Compound; System; Method; Remark; Thermodynamic threshold (T = 0 K) [eV]
the gas-phase dissociative ionization e⁻ + Cu(OH)(Me-amd) → Cu(Me-amd) + OH⁺ + 2 e⁻; Me-amd: N,N'-dimethylacetamidinato; PBE0-D3(BJ)//ωB97X-D3(BJ); "not checked against measurements; the double hybrid and the other functionals disagree"; 16.23